First-principles data

Within rev-vdW-DF2, CH3NHCH2 on Rh(111) is found to have a shortest interfacial C–Rh bond, adsorbate C to surface Rh of 2.08 Å, a shortest interfacial N–Rh bond, adsorbate N to surface Rh of 2.12 Å, a d_C–H of the adsorbed species of 1.10 Å, a d_C–N of the adsorbed species of 1.48 Å and a d_N–H of the adsorbed species of 1.03 Å.